Computed values

(101) surface of α-cristobalite SiO2 with 4.9 Q³ silanols/nm², band of the bend of OH bonded to Si (mixed with the Si-O stretch of O bonded to Hf and Si; the lower in wavenumber of 2 such; one mode per cell) at the reacting site after the step Hf-O-H* + SiH(NMe2)3 → Hf-O-SiH(NMe2)2* + HNMe2 (earlier: HfCl4 binds at O-H and loses Cl as HCl, then H2O replaces the grafted group's Cl with OH, releasing HCl (three times)), computational cell 1.6 nm² in area / rev-vdW-DF2 (remark: such values missed their lab check in r2SCAN+rVV10; the product may have lower forms) / harmonic wavenumber: 1017 cm-1
amorphous InGaZnO4 with 6.9 OH/nm², band of the bend of OH bonded to Ga and In (the lower in wavenumber of 2 such; one mode per cell) at the reacting site before the step O-ZrCl3* + H2O → O-ZrCl2(OH)* + HCl (earlier: ZrCl4 binds at O-H and loses Cl as HCl), computational cell 1.2 nm² in area / r2SCAN+rVV10 (remark: such values missed their lab check in r2SCAN+rVV10; one small patch, and a learned potential made the glass; other bonds also changed, which the equation doesn't show; less sure, as it couples to atoms that were held) / harmonic wavenumber: 775 cm-1 / harmonic wavenumber with D in place of H: 561 cm-1
HfO2 (Pca21), La on Hf's site next to interstitial H, charge -2, C1 symmetry, local vibrational mode: the 2nd highest of 3 / PBEsol at r2SCAN's lattice / harmonic wavenumber: 1166 cm-1
wurtzite AlN, pair made of H in an interstitial position and a N vacancy (H_i–V_N), charge -2, Cs symmetry, local vibrational mode: the 3rd highest of 3 / HSE06 at r2SCAN's lattice / harmonic wavenumber: 1172 cm-1
β-Si3N4(0001) surface terminated with 6.0 NH2 and 6.0 NH per nm², band of the antisymmetric Si-N stretch of NH bonded to two Si (one mode per cell) at the reacting site before the step Ru(dmbd)(CO)3 → Ru(dmbd)(CO)2* + CO (dmbd = 2,3-dimethylbutadiene), computational cell 1.5 nm² in area / DFT-PBEsol (remark: such values missed their lab check in r2SCAN+rVV10; less sure, as it couples to atoms that were held) / harmonic wavenumber: 931 cm-1
hydroxylated α-Al2O3(0001) surface with 15.3 bridging OH groups per nm², band of the Si-N stretch of N bonded to two C and Si (one mode per cell) at the reacting site before the step O-H* + O-SiMe2(NMe2)* → (O)2SiMe2* + HNMe2 (earlier: SiMe2(NMe2)2 binds at O-H and loses NMe2 as HNMe2), computational cell 1.4 nm² in area / rev-vdW-DF2 (remark: such values missed their lab check in r2SCAN+rVV10; less sure, as it couples to atoms that were held) / harmonic wavenumber: 598 cm-1
diamond cubic Si (No. 227), pair made of Fe in an interstitial position and substitutional B (Fe_i–B_Si), charge +1, Cs but nearly C3v symmetry, local vibrational mode: the 2nd highest of 2 / HSE06 at r2SCAN's lattice / harmonic wavenumber (64-site cell, one k-point): 543 cm-1